When In₃₁MnTe₁₆S₃₂ (space group Cm, No. 8) is calculated with r2SCAN+rVV10 (remark: the magnetic order is undecided), the largest site-resolved magnetic moment is 3.87 Bohr magnetons, the saturation magnetisation μ_0M_s is 0.02 T and the energy by which FM order is favored over the best competing order is 0.0 meV per magnetic atom.